Computed values

When Ga4MgSc5 [P4/mmm] is calculated with r²SCAN, the bulk resistivity times mean free path along the axis where the product is largest is 47.6 ×10⁻¹⁶ Ω m².
When Sn3Ca5 [I4/mcm] is calculated with r²SCAN, the bulk resistivity times mean free path along the axis where the product is largest is 162 ×10⁻¹⁶ Ω m².